Simulation summary

[WC] Bi2Te2Se, 2D sheet, both in-plane lattice constants changed by +0.8% (remark: doubtful: the k-points may have missed a band edge, or a crossing of bands): calculated energy band gap = 0.80 eV
[DFT (PBE)] In2Co3 (space group P-3m1) (remark: not the ground state; doubtful): DOS within ~0.2 eV of E_F = 1.277 states/eV per atom
[SevenNet-0 (machine-learned potential)] GaLuO3 (space group P63/mmc): atomic volume = 12.1 Å3/atom
[PBE+D3(BJ)] Ta3WS8 (space group Imm2): DOS within ~0.4 eV of E_F = 0.503 states/eV per atom
[DFT (PBEsol)] Nb2VZr2N5 (space group R3m): calculated energy band gap = 0.00 eV
[DFT (PBEsol)] NiPdGeSi (space group Pm): formation enthalpy = -0.51 eV/atom
[GLLB-SC] MoW3S5Se3 (space group Pm): harmonic average of the effective mass of holes over crystal directions = 0.834 m_0
[r2SCAN+D3(BJ)] rock-salt InTe: DOS within ~0.2 eV of E_F = 0.453 states/eV per atom
[r2SCAN meta-GGA] Pd (space group Fm-3m): DOS within ~0.2 eV of E_F = 2.063 states/eV per atom, ⟨v_F⟩ = 2.924 10⁵ m/s, Hill-averaged shear modulus G_H = 42.16 GPa, E_Hill = 117.6 GPa, elastic stiffness coefficient c11 = 217.3 GPa, elastic stiffness coefficient c12 = 171.6 GPa [experiment: shear modulus = 48 GPa (fcc, 293 K), Young's modulus = 121 GPa (isotropic mean value), C11 = 227 GPa (single crystal), C12 = 176 GPa (cubic, single crystal, 298 K, adiabatic)]
[vdW-DF] Si2C3 (space group R3m): DOS within ~0.2 eV of E_F = 0.123 states/eV per atom
[PET-OMat-S (machine-learned potential)] Co2FeMn (space group P4mm), +1% uniaxial strain parallel to [100]: energy relative to the unstrained structure = -2.080 meV atom⁻¹, uniaxial stress (+ tensile, − compressive) = -0.920 GPa
[DFT (PBE)] MgCdIn4Te8 (space group F-43m): formation enthalpy = -0.34 eV/atom
[DFT (PBE)] L12 FePd3: minimum optical phonon frequency ω_min at the Γ point (imaginary modes negative) = 125.3 cm-1
[PET-OMAD-S (machine-learned potential)] hexagonal Li3Sb (space group P63/mmc): Hill-averaged shear modulus G_H = 23.10 GPa, E_Hill = 54.62 GPa, elastic stiffness coefficient c11 = 73.64 GPa, elastic stiffness coefficient c12 = 15.41 GPa, elastic stiffness coefficient c13 = 1.56 GPa, elastic stiffness coefficient c33 = 74.22 GPa
[r2SCAN meta-GGA] InAl5N6 (space group P4/mmm): formation enthalpy = -1.11 eV/atom
[GFN1-xTB (tight binding)] WS2 (space group P63/mmc), +4.5% (0001) biaxial strain: energy relative to the unstrained structure = 47.23 meV atom⁻¹, average of the two in-plane principal stresses (tension taken as positive) = 9.212 GPa